Computed values

Compound & Space group & Case & Method & Remark & Result \\
\hline
Si2GeSn & P3m1 & +1.5% uniaxial strain along [11-20] & LDA & - & strain energy 1.993 meV atom⁻¹; uniaxial normal stress (compression negative) 1.793 GPa \\
MoSSe & P-3m1 & -1.5% biaxial strain in the (0001) plane & PBE+D3(BJ) & - & strain energy 6.973 meV atom⁻¹; mean in-plane stress σ_∥ (positive = tensile) -3.961 GPa \\
NaLaHf2O6 & #121 & -1% biaxial strain parallel to (110) & SevenNet-0 (machine-learned potential) & - & strain energy 3.010 meV atom⁻¹; mean in-plane stress σ_∥ (positive = tensile) -3.648 GPa \\
Sr2PdO3 & #71 & +2.4% biaxial strain parallel to (001) & PBE & - & strain energy 10.39 meV atom⁻¹; mean in-plane stress σ_∥ (positive = tensile) 4.401 GPa \\
TlBiSe2 (thallium bismuth diselenide) & #166 & -1.2% biaxial strain parallel to (0001) & PBEsol & - & strain energy 1.762 meV atom⁻¹; mean in-plane stress σ_∥ (positive = tensile) -0.810 GPa \\
Cd2AsCl & P3m1 & +2% uniaxial strain along [0001], other dimensions held & PW91 & - & strain energy 0.992 meV atom⁻¹; uniaxial normal stress (compression negative) 0.505 GPa \\
ZrTa5C6 & #164 & (0001) biaxial strain, ε_∥ = -3%, ε_⊥ = 0 & PET-OMat-S (machine-learned potential) & - & strain energy 48.39 meV atom⁻¹; mean in-plane stress σ_∥ (positive = tensile) -24.18 GPa \\
CuPt-ordered GaAlAs2 & R3m & +1.5% uniaxial strain along [0001], other dimensions held & GFN1-xTB (tight binding) & - & strain energy 1.742 meV atom⁻¹; uniaxial normal stress (compression negative) 1.595 GPa \\
GeSi2O6 & #5 & +3% biaxial strain parallel to (001) & PET-OMat-S (machine-learned potential) & - & strain energy 6.287 meV atom⁻¹; mean in-plane stress σ_∥ (positive = tensile) 2.299 GPa \\
WMoTe4 & - & sheet, +0.5% biaxial strain in its plane & Stillinger-Weber (force field) & - & strain energy 0.571 meV atom⁻¹; avg. in-plane σ_2D (tension > 0) 0.503 N/m \\
t-zirconium(IV) oxide & - & +0.75% uniaxial deformation along [110] & PBEsol & - & strain energy 0.790 meV atom⁻¹; uniaxial normal stress (compression negative) 3.152 GPa \\
B2 CoFe & - & (001) biaxial strain, ε_∥ = -3.6%, ε_⊥ = 0 & MEAM (force field) & - & strain energy 47.04 meV atom⁻¹; mean in-plane stress σ_∥ (positive = tensile) -19.55 GPa \\
shandite-type Ni3Sn2S2 & #166 & +1% biaxial strain parallel to (11-20) & PET-MAD-S 1.6 (machine-learned potential) & - & strain energy 1.282 meV atom⁻¹; mean in-plane stress σ_∥ (positive = tensile) 1.206 GPa \\
Ti3CoPd2Ge3 & #38 & +1.5% shear, axes [010] and [001] & PET-OMat-S (machine-learned potential) & - & strain energy 0.622 meV atom⁻¹; shear component of the stress tensor 0.917 GPa \\
MgZn2O3 & Cmc21 & +3% biaxial strain in the (001) plane, other dimensions held & PBEsol & - & strain energy 19.10 meV atom⁻¹; mean in-plane stress σ_∥ (positive = tensile) 8.360 GPa \\
V2TaNbO8 & #44 & -0.8% uniaxial deformation along [010] & PET-OMat-S (machine-learned potential) & - & strain energy 0.903 meV atom⁻¹; uniaxial normal stress (compression negative) -3.058 GPa \\
NbW3Mo2 & #38 & +2.25% uniaxial deformation along [010] & PET-MAD-S 1.6 (machine-learned potential) & - & strain energy 6.205 meV atom⁻¹; uniaxial normal stress (compression negative) 5.532 GPa \\
NaCl-type barium monoselenide & - & (001) biaxial strain, ε_∥ = +1.5%, ε_⊥ = 0 & PET-OMAD-S (machine-learned potential) & - & strain energy 4.738 meV atom⁻¹; mean in-plane stress σ_∥ (positive = tensile) 1.359 GPa \\
rhombohedral BaTiO3 & R3m & +2% uniaxial strain along [0001], other dimensions held & rigid-ion Morse (force field) & doubtful & strain energy 5.206 meV atom⁻¹; uniaxial normal stress (compression negative) 6.397 GPa \\
ordered SnS0.5Se0.5 & #25 & [010] axis strained by -1.5%, remaining dimensions unchanged & r2SCAN+rVV10 & - & strain energy 2.800 meV atom⁻¹; uniaxial normal stress (compression negative) -2.329 GPa \\
Fe3Co2Ni & #123 & -1% biaxial strain parallel to (100) & EAM (force field) & - & strain energy 0.698 meV atom⁻¹; mean in-plane stress σ_∥ (positive = tensile) -0.961 GPa \\
Ti3Hf2C2N3 & #8 & -1.5% biaxial strain parallel to (010) & SevenNet-0 (machine-learned potential) & - & strain energy 6.826 meV atom⁻¹; mean in-plane stress σ_∥ (positive = tensile) -6.925 GPa \\
WSeTe & - & sheet, biaxial in-plane strain ε = +2.4% & MACE-MPA-0 (machine-learned potential) & - & strain energy 17.05 meV atom⁻¹; avg. in-plane σ_2D (tension > 0) 3.227 N/m \\
CaCdAsI & #25 & +3% uniaxial deformation along [001] & PBEsol & - & strain energy 1.105 meV atom⁻¹; uniaxial normal stress (compression negative) 0.360 GPa \\